With PBEsol, we obtain for C8Lu in P6/mmm a C33 of 181.7 GPa, a C44 of 22.77 GPa and a Poisson's ratio ν_H in the Hill approximation of 0.258.
With HSE06, we obtain for Ag4CaPd2 in I4/mmm a C33 of 153.8 GPa, a C44 of 22.79 GPa, a Poisson's ratio ν_H in the Hill approximation of 0.359, an isotropic aggregate V_P of 3.788 km/s, a polycrystalline shear wave velocity of 1.776 km/s and a θ_D from elastic constants of 223.4 K.
When CdGa2S4 (phase not stated) is measured, the Debye temperature is 394 K (100 K, calorimetric, effective value from heat capacity at the stated temperature). Calculations on cadmium gallium sulfide (CdGa2S4) in P-42m with N12 yield a C33 of 66.13 GPa, a C44 of 28.11 GPa, a Poisson's ratio ν_H in the Hill approximation of 0.282, an isotropic aggregate V_P of 4.503 km/s, a polycrystalline shear wave velocity of 2.482 km/s and a θ_D from elastic constants of 292.9 K.
With PBEsol, we obtain for Zn6S3Se2Te in P-4m2 a C33 of 91.65 GPa, a C44 of 40.19 GPa, a Poisson's ratio ν_H in the Hill approximation of 0.307, an isotropic aggregate V_P of 4.668 km/s, a polycrystalline shear wave velocity of 2.464 km/s and a θ_D from elastic constants of 294.6 K.
Calculations on ClLi2O6Sc in R-3 with PBEsol yield a C33 of 273.6 GPa, a C44 of 115.8 GPa, a Poisson's ratio ν_H in the Hill approximation of 0.219, an isotropic aggregate V_P of 8.792 km/s, a polycrystalline shear wave velocity of 5.274 km/s and a θ_D from elastic constants of 833.2 K.
Calculations on Hf3W3Ge2Si in P-62m with HSE06 yield a C33 of 280.6 GPa, a C44 of 122.0 GPa, a Poisson's ratio ν_H in the Hill approximation of 0.285, an isotropic aggregate V_P of 4.866 km/s, a polycrystalline shear wave velocity of 2.666 km/s and a θ_D from elastic constants of 345.6 K.
With PBEsol, we obtain for Co2Ga3Ni in P4/mmm a C33 of 207.7 GPa, a C44 of 113.8 GPa, a Poisson's ratio ν_H in the Hill approximation of 0.346, an isotropic aggregate V_P of 5.509 km/s, a polycrystalline shear wave velocity of 2.671 km/s and a θ_D from elastic constants of 394.7 K.
With PBEsol, we obtain for Ti5V3 in P4/mmm a C33 of 161.3 GPa, a C44 of 31.77 GPa, a Poisson's ratio ν_H in the Hill approximation of 0.393, an isotropic aggregate V_P of 5.704 km/s, a polycrystalline shear wave velocity of 2.396 km/s and a θ_D from elastic constants of 326.0 K.
With PBEsol, we obtain for B4HfY in P6/mmm (1/1 superlattice) a C33 of 402.3 GPa, a C44 of 216.6 GPa, a direction-averaged Drude plasma frequency of 5.442 eV, an intraband plasma frequency ω_p (E ∥ ab) of 5.690 eV, an intraband plasma energy for polarisation parallel to the c axis of 4.909 eV and an orientation-averaged ρλ product of 12.51 10⁻¹⁶ Ω m².
With PBEsol, we obtain for BaBrNSr in R3m a C33 of 92.96 GPa, a C44 of 23.87 GPa, a Poisson's ratio ν_H in the Hill approximation of 0.275, an isotropic aggregate V_P of 3.887 km/s, a polycrystalline shear wave velocity of 2.166 km/s and a θ_D from elastic constants of 243.7 K.
With PBEsol, we obtain for Mn2N in P63/mmc a C33 of 729.7 GPa, a C44 of 178.4 GPa, a Poisson's ratio ν_H in the Hill approximation of 0.256, an isotropic aggregate V_P of 8.805 km/s, a polycrystalline shear wave velocity of 5.043 km/s and a θ_D from elastic constants of 818.2 K.
With BLYP, we obtain for PtPbBiO6 in P312 a C33 of 60.45 GPa, a C44 of 34.93 GPa, a Poisson's ratio ν_H in the Hill approximation of 0.290, an isotropic aggregate V_P of 3.679 km/s, a polycrystalline shear wave velocity of 2.002 km/s and a θ_D from elastic constants of 264.9 K.
Calculations on AgGe2LaRu2 in P4mm with PBEsol yield a C33 of 175.4 GPa, a C44 of 6.04 GPa, a direction-averaged Drude plasma frequency of 2.133 eV, an intraband plasma frequency ω_p (E ∥ ab) of 2.399 eV, an intraband plasma energy for polarisation parallel to the c axis of 1.462 eV and an orientation-averaged ρλ product of 35.14 10⁻¹⁶ Ω m².
Calculations on BrK2N3 in P4/mbm with PBEsol yield a C33 of 36.74 GPa, a C44 of 6.89 GPa, a Poisson's ratio ν_H in the Hill approximation of 0.262, an isotropic aggregate V_P of 3.655 km/s, a polycrystalline shear wave velocity of 2.075 km/s and a θ_D from elastic constants of 248.8 K.
With PBEsol, we obtain for CaSnTe2 in P4/mmm a C33 of 116.2 GPa, a C44 of 12.71 GPa, a Poisson's ratio ν_H in the Hill approximation of 0.266, an isotropic aggregate V_P of 3.760 km/s, a polycrystalline shear wave velocity of 2.124 km/s and a θ_D from elastic constants of 223.5 K.
Calculations on AsB4N2P in R3m with PBEsol yield a C33 of 563.1 GPa, a C44 of 142.6 GPa, a Poisson's ratio ν_H in the Hill approximation of 0.232, a hardness (Vickers, empirical estimate) of 20.32 GPa, an isotropic aggregate V_P of 9.779 km/s and a polycrystalline shear wave velocity of 5.779 km/s.